Simulation summary

* InAg2Mg (Fm-3m), Cd substitutional on Ag, 1-in-16 replacement: PBEsol (remark: doubtful) DOS within ~0.4 eV of EF 0.254 states/eV per atom
* SnPbCdZnK4 (Cm): r2SCAN mixing energy relative to K4Zn2PbSn and K4Cd2PbSn in the Amm2 structure 1.469 meV/atom
* YCu4Zn2 (I4/mmm), (100) surface, 6.4 Å film: PBEsol surface formation energy 1.63 J m⁻²
* Pt2Co4TaTi (Pmm2), neutral Pt antisite on the Ta site, 32-site supercell: r2SCAN (remark: doubtful) DOS within ~0.4 eV of EF 0.642 states/eV per atom, spin polarization ratio near the Fermi energy -70.18 %, net spin magnetization integrated over the cell 15.95 μ_B, max. atomic spin moment ms 1.586 μ_B
* ScRhCoIn (F-43m): SevenNet-0 (machine-learned potential) Hill-averaged shear modulus GH 24.11 GPa, Hill Young's modulus EH 68.10 GPa, c11 140.3 GPa, c12 123.7 GPa, c44 47.34 GPa, Poisson's ratio from the Hill-averaged bulk and shear moduli 0.412
* ScCo2BSi (I4mm): PBEsol DOS within ~0.2 eV of EF 0.388 states/eV per atom
* RuCo2Ni2Al5 (P4mm): PBEsol bulk modulus 186 GPa
* Mg6SSe5 (C2/m), (010) slab, thickness t = 11.5 Å: HSEsol conduction band minimum below the vacuum level 3.51 eV
* In5Ga2P3As4 (Cm), neutral In vacancy (site 3 of 5), 42-atom cell: r2SCAN (remark: doubtful: the moment doesn't fit the electron count, so bands are partly filled on this k-mesh) net spin magnetization integrated over the cell 0.556 μ_B, max. atomic spin moment ms 0.182 μ_B
* cubic TiSrO3 (Pm-3m), Ir substitutional on Sr, 1-in-8 replacement: BLYP (remark: doubtful: it includes the strain energy of another functional's geometry) substitution energy E_sub 11.07 eV
* CsSnF3 (Pnma): PBEsol Poisson's ratio from the Hill-averaged bulk and shear moduli 0.283, aggregate compressional wave velocity VP 2.325 km/s, polycrystalline transverse sound velocity 1.280 km/s, Debye temperature derived from elastic moduli 151.6 K
* Ni3Pt3Ir (R-3), (0001) slab, thickness t = 8.6 Å: LDA (remark: doubtful: it includes the strain energy of another functional's geometry) surface formation energy 2.52 J m⁻²
* Sn4CuAu2 (C2/m), (110) slab, thickness t = 7.7 Å: r2SCAN surface formation energy 0.70 J m⁻²
* PdZr2Hf (P4/mmm), neutral Pd antisite on the Zr site, 32-site supercell: PBEsol DOS within ~0.4 eV of EF 0.882 states/eV per atom
* Ti3Ru (P4/mmm), Hf substituting for Ti (14-fold site), 1 in 24: r2SCAN unit-cell edge length a 3.065 Å, c-axis lattice parameter 6.777 Å, mean distance between the dopant and its 14 nearest neighbours 3.024 Å, ΔV_atom/V_atom 0.922 %
* Ir3Ru (P-6m2), Pd substitutional on Ir (next to 12 Ir), 1-in-27 replacement: r2SCAN+SOC substitution energy E_sub 0.26 eV
* TiMnSc2O6 (R3), Ag substitutional on Mn, 1-in-4 replacement: PBEsol net spin magnetization integrated over the cell 14 μ_B, max. atomic spin moment ms 3.784 μ_B
* In7GaSe8 (P3m1), neutral In-on-Se antisite (site 7 of 8), 48-atom cell: LDA (remark: doubtful) net spin magnetization integrated over the cell 0.283 μ_B, max. atomic spin moment ms 0.044 μ_B
* Co5RuTa2 (Cmmm), Pd substitutional on Ru, 1-in-4 replacement: HSE12s DOS within ~0.4 eV of EF 0.265 states/eV per atom
* Hf2Zr3Rh3 (Immm), (100) surface, 6.8 Å film: r2SCAN DOS within ~0.2 eV of EF 0.989 states/eV per atom
* CaMg5Se6 (C2/m): PBEsol (remark: without LO-TO splitting) highest phonon wavenumber at q = 0 (without LO–TO splitting) 314 cm^-1
* NbHf2Te2 (I4/mmm), ultrathin sheet, 3-layer stack: LDA (remark: doubtful) DOS within ~0.2 eV of EF 0.520 states/eV per atom
* ordered Mg0.125Zn0.875O (I-42m), N substitutional on O (next to 4 Zn), 1-in-16 replacement: HSE06 (remark: doubtful) calculated widest DOS gap near the Fermi level EF 1.471 eV, net spin magnetization integrated over the cell 1 μ_B, max. atomic spin moment ms 0.447 μ_B
* Rh5Cr2, (001) thin film, t_film ≈ 10 Å, surface ∥ parent {11-23}_hex, Ni replacing the outermost Rh: N12 net magnetic moment μ 0.18 μ_B/atom
* ordered Cd0.8Hg0.2Se0.4Te0.6 (R3m), (010) slab, thickness t = 9.0 Å: PBEsol surface formation energy 0.24 J m⁻²
* Y3LaAs4 (Cmmm), neutral La self-interstitial, 32-site supercell: LDA DOS within ~0.4 eV of EF 0.237 states/eV per atom
* Al6Cu6Ti (C2/m), neutral Cu vacancy (site 1 of 2), 26-atom supercell, referenced to the pure elements: MS1 (remark: doubtful: it includes the strain energy of another functional's geometry) formation energy E_f 1.38 eV
* ordered CdS0.6Te0.4 (Imm2): PET-OMat-S (machine-learned potential) lowest q = 0 optical phonon frequency ν_opt (minus sign if imaginary) 30.67 cm^-1
* Ga2ZnPdSr (I-4m2), (100) slab, thickness t = 8.7 Å: r2SCAN+D3(BJ) workfunction 3.78 eV
* ordered In0.5Ga0.5P0.75As0.25 (Amm2), Si substitutional on In, 1-in-8 replacement: PBEsol substitution energy E_sub 0.82 eV
* Nb5Co4Ru2Pt (Imm2): r2SCAN density 10.55 g/cm^3, average nearest-neighbor distance 2.511 Å, unit-cell edge length a 4.291 Å, unit-cell parameter b 12.87 Å, c-axis lattice parameter 6.255 Å, average distance between Ru and its 13 nearest neighbours 2.805 Å
* AgBaF6 (C2/m), (010) slab, thickness t = 7.7 Å: HSE06 (remark: doubtful: it includes the strain energy of another functional's geometry) surface formation energy 0.13 J m⁻²